Computed values

reaction Mo(CH2CHCH2)Cp(CO)2* → Mo(CH2CHCH)Cp(CO)2* + H* on Mo(110) precovered with 1.7 (Cp) per nm², A = 1.75 nm² by harmonic transition-state theory on optB88-vdW//rev-vdW-DF2 (remark: the same calculation in rev-vdW-DF2 missed its lab check on clean surfaces' barriers; an adsorbed state may be short-lived; no saddle, as the path falls straight to the products; may be too fast, as any rise to the separated fragments isn't counted) -> log10 of the forward rate constant in s⁻¹ at 200 °C 12.2, log10 of the forward rate constant in s⁻¹ at 300 °C 12.4, log10 of the forward rate constant in s⁻¹ at 400 °C 12.6
the reaction cyclo[C(CH(CH3)2)CHCHC(CH2)CHCH]* + O* → cyclo[C(C(CH3)2)CHCHC(CH2)CHCH]* + OH* on Ru(0001) by harmonic transition-state theory on r2SCAN+rVV10//rev-vdW-DF2 (remark: the same calculation in rev-vdW-DF2 missed its lab check on barriers) -> common logarithm of the rate constant of the forward reaction in s⁻¹ per site, at 200 °C and unit coverages -4.7, common logarithm of the rate constant of the forward reaction in s⁻¹ per site, at 300 °C and unit coverages -1.6, common logarithm of the rate constant of the forward reaction in s⁻¹ per site, at 400 °C and unit coverages 0.6, base-10 logarithm of the per-site reverse rate constant in s⁻¹ at 300 °C and unit coverages 1.7